{"formula": "tetragonal LaNi2Ge2", "sg": "I4/mmm", "case": "neutral Ni vacancy (V_{Ni}), 25-atom cell, from the pure elements", "xc": "DFT (r2SCAN)", "remark": "doubtful: it includes the strain energy of another functional's geometry", "defect formation energy [eV]": 0.9}
{"formula": "(110) cubic PdAsSe surface", "sg": "P2_13", "case": "4.3 Å film", "xc": "DFT (PBEsol)", "density of states within about 0.2 eV of the Fermi level [states/eV per atom]": 0.288}
{"formula": "Sb2S3", "case": "sheet", "xc": "DFT (LDA)", "mean distance to the nearest neighbour [Å]": 2.505, "height between the outermost atoms [Å]": 4.936, "lattice constant a [Å]": 3.788, "lattice constant b [Å]": 10.63, "mean distance from S to its 3 nearest neighbours [Å]": 2.668}
{"formula": "(100) orthorhombic Al3P2As surface", "sg": "Pmn2_1", "case": "9.9 Å film", "xc": "DFT (PBE)", "calculated band gap [eV]": 1.0}
{"formula": "tetragonal AlBN2", "sg": "P-4m2", "case": "Zn-on-Al substitution (Zn_{Al}), 1 in 8", "xc": "DFT (PBE)", "substitution energy [eV]": 3.8}
{"formula": "NaGe2N3", "sg": "Cmc21", "case": "(110) surface, 15.1 Å film", "xc": "DFT (PBE)", "ionization energy [eV]": 4.6}
{"formula": "rock-salt tin monophosphide", "xc": "DFT (PBEsol)", "density of states within about 0.4 eV of the Fermi level [states/eV per atom]": 0.322}
{"formula": "monoclinic ordered TiGe0.5Si0.5O4", "sg": "C2", "xc": "DFT (r2SCAN)", "energy of formation [eV/atom]": -2.8}
{"formula": "monoclinic ScInGaN3", "sg": "Cm", "xc": "DFT (PBEsol)", "density [g/cm³]": 5.528, "mean distance to the nearest neighbour [Å]": 2.029, "lattice constant a [Å]": 17.85, "lattice constant b [Å]": 3.403, "lattice constant c [Å]": 5.371, "β of the conventional cell [°]": 90.14}
{"formula": "Sc3CuRu2", "sg": "P-3m1", "xc": "PET-MAD-S 1.6 (machine-learned potential)", "shear modulus (Hill average) [GPa]": 48.06, "Young's modulus (Hill average) [GPa]": 127.0, "highest zone-centre vibration of the computed cell [cm⁻¹]": 254.0, "energy of mixing from ScRu and ScCu in the Pm-3m structure [meV/atom]": -84.00, "Poisson's ratio (Hill average)": 0.321, "longitudinal speed of sound in a polycrystal [km/s]": 5.187}
{"formula": "cubic strontium titanate", "case": "neutral Sr vacancy (V_{Sr}), 40-atom cell", "xc": "RPBE", "remark": "doubtful", "net spin moment of the cell [μB]": 0.000}
{"formula": "tetragonal ordered Hf0.5Zr0.5O2", "sg": "I4_1/a", "case": "neutral Hf vacancy (V_{Hf}), 24-atom cell, from the pure elements", "xc": "DFT (PBEsol)", "defect formation energy [eV]": 17.1}
{"formula": "(001) monoclinic silver carbonate surface", "case": "10.0 Å film", "xc": "RPBE", "electron affinity [eV]": 4.6}
{"formula": "AlBAs2", "sg": "P-4m2", "xc": "DFT (PBE)", "elastic Debye temperature [K]": 475.2}
{"formula": "monoclinic In2Ga3As3N2", "sg": "C2", "xc": "DFT (PBEsol)", "volume [Å³/atom]": 19}
{"formula": "Mn12Si3Ge", "sg": "Pm-3m", "xc": "DFT (PBEsol)", "remark": "doubtful", "density [g/cm³]": 7.740, "mean distance to the nearest neighbour [Å]": 2.412, "lattice constant a [Å]": 5.594, "mean distance from Si to its 8 nearest neighbours [Å]": 2.415, "mean distance from Ge to its 8 nearest neighbours [Å]": 2.444}
{"formula": "trigonal ordered Sn0.5Ge0.5", "sg": "P-3m1", "xc": "DFT (PBE)", "energy of formation [eV/atom]": 0.1}
{"formula": "(10-10) hexagonal ordered Mg0.5Zn0.5Se surface", "sg": "P6_3mc", "case": "10.8 Å film", "xc": "DFT (PBE)", "surface energy [J/m2]": 0.4}
{"formula": "triclinic Li2CuMoWO8", "sg": "P1", "xc": "r²SCAN+rVV10", "largest spin moment on one atom [μB]": 0.680}
{"formula": "zinc-blende GaN", "sg": "F-43m", "xc": "SevenNet-l3i5+D3(BJ) (machine-learned potential)", "bulk modulus [GPa]": 178, "expt.": "GaN (hexagonal, P63mc): bulk modulus = 188 GPa"}
{"formula": "Fe3Al", "case": "(110) film, about 8 Å thick", "xc": "DFT (r2SCAN)", "density of states within about 0.2 eV of the Fermi level [states/eV per atom]": 0.777, "spin polarisation near the Fermi level [%]": -53.79, "largest spin moment on one atom [μB]": 2.834}
{"formula": "(001) rock-salt niobium carbide surface", "sg": "Fm-3m", "case": "6.7 Å film", "xc": "DFT (PBE)", "work function [eV]": 3.5, "expt.": "NbC (Fm-3m): work function = 3.8 eV"}
{"formula": "(110) tetragonal Nb2SiC surface", "sg": "P4/mmm", "case": "7.3 Å film", "xc": "optB88-vdW", "density of states within about 0.2 eV of the Fermi level [states/eV per atom]": 0.630}
{"formula": "(010) orthorhombic PdAuSn8 surface", "sg": "C222", "case": "5.8 Å film", "xc": "DFT (PBEsol)", "calculated band gap [eV]": 0.0}
{"formula": "Ge2SiN4", "sg": "R3m", "case": "Cr substituting for Ge (4-fold site), 1 in 8", "xc": "DFT (LDA)", "net spin moment of the cell [μB]": 2, "largest spin moment on one atom [μB]": 1.721}
{"formula": "(11-20) trigonal Ga2AlPSb2 surface", "sg": "P3m1", "case": "4.2 Å film", "xc": "DFT (PBE)", "calculated smallest direct gap [eV]": 1.627}
{"formula": "Cu2ScN2I", "sg": "I-4m2", "case": "(100) surface, 4.0 Å film", "xc": "DFT (PBE)", "surface energy [J/m2]": 0.3}
{"formula": "MoFe2B4", "sg": "Immm", "case": "(001) surface, 6.3 Å film", "xc": "DFT (LDA)", "work function [eV]": 4.7}
{"formula": "rhombohedral BaSr2P2O8", "sg": "R-3m", "case": "Y-on-Sr substitution (Y_{Sr}), 1 in 4", "xc": "DFT (PBE)", "remark": "doubtful", "largest spin moment on one atom [μB]": 0.540}
{"formula": "(110) orthorhombic ordered Hf0.5Ti0.5GeSi surface", "sg": "F222", "case": "8.6 Å film", "xc": "DFT (PBE)", "remark": "doubtful: it includes the strain energy of another functional's geometry", "surface energy [J/m2]": 1.9}
{"formula": "monoclinic Sc6InN7", "sg": "C2/m", "case": "neutral N vacancy (V_{N}) (site 2 of 4), 28-atom cell, from the pure elements", "xc": "DFT (LDA)", "remark": "doubtful: it includes the strain energy of another functional's geometry", "defect formation energy [eV]": 3.1}
{"formula": "monoclinic lead titanate (PbTiO3)", "sg": "Pm", "xc": "DFT (PBE)", "lattice constant a [Å]": 3.842, "lattice constant b [Å]": 3.842, "lattice constant c [Å]": 4.761}